Computed values

r2SCAN ΔSCF on r2SCAN+rVV10 geometries gives a surface Mo atom (bonded to 10 Mo, and to F of the adsorbate; level with the adsorbate-free surface's top heavy atom; one of 8 alike) beside the adsorbed product of the step WF5* → WF4* + F* (earlier: WF6 dissociates at its bond to F) on uncovered (110) face of molybdenum (at a coverage of 0.89/nm²) (remark: its lab check passed, but had no case like this; the product may have lower forms) a core-level Mo 3d5/2 binding energy (from the Fermi level, calibrated to one measured line) of 227.86 eV, a core-level Mo 3d5/2 binding-energy shift (relative to the substrate's own line) of -0.03 eV, an initial-state part of the Mo 3d5/2 shift (relative to the substrate's own line) of 0.08 eV and a final-state (screening) part of the Mo 3d5/2 shift (relative to the substrate's own line) of -0.11 eV.